Calculated properties

decomposition of surface-bound N$_{2}$H$_{4}$ to surface-bound NH$_{2}$NH and H on Mo(110) with 1.7 coadsorbed (CH$_{3}$)$_{3}$CN per nm², 1.75 nm² cell by optB88-vdW//rev-vdW-DF2 (remark: the same calculation in rev-vdW-DF2 missed its lab check on clean surfaces' barriers; the clean surface's cell may differ in width) -> transition-state destabilization relative to the clean surface, both energies referenced to the gas (positive = less stable) 0.03 eV
bare alpha-Al$_{2}$O$_{3}$ (0001), surface Al atom (bonded to 5 O; 0.7 Å below the adsorbate-free surface's top heavy atom) beside reacted SiH2 (split into Si (on O) and 2 × H (on Al)), coverage 0.73 per nm² by PBEsol ΔSCF on r2SCAN+rVV10 geometries (remark: its lab check passed, but had no case like this; its calibration, in a metal, may not carry over; other products may be lower) -> aluminum 2p3/2 ionisation energy referred to the adsorbate-free surface's vacuum level after calibration against a single measured line 78.58 eV
substitutional La at the Hf site in an amorphous HfO$_{2}$ stack between TiN(001) electrodes with 5.2 extra O/nm², 5.8 Å from the electrode's outer plane at interface 1, in the amorphous HfO2, at a site bonded to 7 O, 8.6×10¹³ per cm² by DFT-r2SCAN (remark: one site in one model; includes a wider rearrangement of the stack; not checked against measurements) -> E$_{form}$ at the electrode E$_{F}$ vs. dhcp La and hcp Hf 1.73 eV
β-Ga2O3 (C2/m) with Ge on 8.33% of the Ga sites (3.2×10²¹ cm⁻³), periodic array of neutral dopants, site beside 4 O, at the undoped r2SCAN lattice, site symmetry m, no spin-orbit coupling by TASK on r2SCAN geometries (remark: not checked against measurements; another form is close in energy, and other methods may prefer it) -> no. of mobile electrons per dopant atom 1
Cl at the coincidence interface of Rh(111) with Ta-terminated WC-type TaN(0001), substituting for Rh 3.3 Å from the interface plane, one solute atom per 1.00 nm², matched at 16:13 surface cells, rotated by 13.9°, TaN strained by 1.5% and 1.5% by DFT-r2SCAN (remark: not checked against measurements; an idealized interface, with no sites tried inside the TaN) -> solute binding energy relative to a substitutional site in bulk Rh, negative if bound -0.60 eV
gaseous Fe(dmp)3, dmp: 3-dimethylaminopropyl by r2SCAN-D4//PBE0-D3(BJ) (remark: a ground state's spin is unsure) -> energy of the sextet relative to the quartet 36.6 kJ/mol, energy of the doublet relative to the quartet 41.7 kJ/mol
single O dopant replacing a host atom 4.4 Å under the Ir(111) surface, O relaxes off the site by rev-vdW-DF2 (remark: this method missed its lab check on pure metals) -> reaction energy for substituting O for Ir, consuming H$_{2}$O(g) and releasing H$_{2}$(g) and Ir(s) 4.18 eV
aqueous conversion of [MnF3(OH)(H2O)2]²⁻ (octahedral, sextet) to [MnF3(OH)]²⁻ (tetrahedral, sextet), balanced by liquid water by ωB97M-V/SMD//B3LYP-D4 with 12 explicit outer waters and a learned potential's vibrations (remark: not checked against measurements; unsure by about 10 kJ/mol) -> ΔG⦵ at 25 °C 5.0 kJ mol⁻¹